Calculated properties

Within CCSD(T)//ωB97X-D3(BJ), dissociative electron attachment to gas-phase IrCl2(NH2) producing IrCl2⁻ and NH2 (remark: not checked against measurements) is found to have an Eth (thermochemical, 0 K) of -0.34 eV.